{"formula": "MgCu2", "sg": "Fd-3m", "experimental value": "C44 42.3 GPa", "xc": "revPBE+D3", "elastic stiffness coefficient c33 [GPa]": 165, "elastic stiffness coefficient c44 [GPa]": 61.0, "elastic stiffness coefficient c66 [GPa]": 61.0}